{"formula": "Y2RhZn", "sg": "P4/mmm", "case": "-3% (001) biaxial strain", "xc": "r²SCAN", "density of states within about 0.2 eV of the Fermi level [states/eV per atom]": 0.593}
{"formula": "Ti", "sg": "P6/mmm", "case": "at 3 GPa", "xc": "r²SCAN", "density of states within about 0.2 eV of the Fermi level [states/eV per atom]": 0.794}